First-principles data

Task: estimate the r²SCAN+rVV10 result for Tl8HgS4 (R-3m).
Answer: Fermi-level density of states 0.005 per eV per atom

Q: What does r²SCAN give for Ag3Au3In (P63/m)?
A: The real permittivity ε′ at 633 nm is -19 and the imaginary part of the dielectric function at 633 nm is 6.5.

Q: What does r²SCAN+rVV10 shifted to the HSE06 gap give for NaTlSn2F6 (R3)?
A: The long-wavelength refractive index is 1.75, the high-frequency dielectric constant ε∞ is 3.05, the real refractive index (589 nm) is 1.80, the birefringence Δn at long wavelengths is 0.006, the birefringence value (Δn) at λ = 589 nm is 0.009 and the Abbe's number is 20.

Q: What does r²SCAN+rVV10 shifted to the HSE06 gap give for ordered KIn0.5Al0.5Se2 (I-4)?
A: The long-wavelength refractive index is 2.20, the high-frequency dielectric constant ε∞ is 4.84, the real refractive index (589 nm) is 2.33, the birefringence Δn at long wavelengths is 0.146, the birefringence value (Δn) at λ = 589 nm is 0.150 and the Abbe's number is 11.